Simulation summary

Compound & Space group & Case & Functional & Remark & E$_{surf}$ [J/m²] \\
\hline
Zn$_4$Se$_3$S & R3m & (11-20) surface & DFT (r2SCAN) & - & 0.4 \\
TaZn$_2$Ga & P4/mmm & (221) surface & DFT (r2SCAN) & - & 1.8 \\
Co$_3$CuAl$_4$ & Im-3m & (110) surface & DFT (r2SCAN) & - & 1.9 \\
WAlGe & Fdd2 & (010) surface & DFT (r2SCAN) & - & 1.9 \\
Rh$_4$GeSbAs$_2$ & Pm & (101) surface & r2SCAN+rVV10 & - & 1.5 \\
Al5Mo7N14 & Cmcm & (112) surface & DFT-PBEsol & - & 2.6 \\
TiTa$_2$W$_3$Re$_4$ & R-3m & (10-10) surface & DFT (r2SCAN) & - & 3.6 \\
β-ZrSi & Cmcm & (010) surface & DFT (r2SCAN) & - & 2.1 \\
theta-copper dialuminide & I4/mcm & (321) surface & DFT-PBEsol & - & 1.4 \\
Tb2CdS4 & Pnma & (121) surface & DFT (r2SCAN) & - & 0.7 \\
TiMnCo & Cmcm & (001) surface & DFT (r2SCAN) & - & 2.4 \\
B20 cobalt monogermanide & P2$_1$3 & (201) surface & DFT (r2SCAN) & - & 1.2 \\
Sm(HSeO$_3$)(SeO$_3$)·2H$_2$O & P2$_1$2$_1$2$_1$ & (001) surface & r2SCAN+rVV10 & - & 0.2 \\
Li$_2$Ta$_5$Ru$_3$Ir$_3$Al$_2$Sn$_3$ & C2 & (111) surface & DFT (r2SCAN) & may be polar & 2.1 \\
Li2MgCl4 & Fd-3m & (110) surface & DFT (r2SCAN) & - & 0.3 \\
Zr$_3$NbMoMnGe$_3$ & P2$_1$2$_1$2$_1$ & (101) surface & DFT (r2SCAN) & - & 2.0 \\